When a silicon dangling bond with three silicon neighbors after oxygen addition, close to the interface of HfO2 with Si(001) (0.7 Å deep in Si, interface 2, bottom Si(001)/HfO2 interface) is calculated with hybrid DFT (HSE06) (remark: one site in one model; the site was built around H, so may be tight; a lower structure may be missing; the passivant also bonds to other atoms; not checked against measurements), the passivation energy relative to O2 molecules (negative if exothermic) with the Fermi level at Si midgap is -4.64 eV and the passivation energy using H2O, liberating H2, negative when exothermic, with EF at gap centre of Si is -2.03 eV.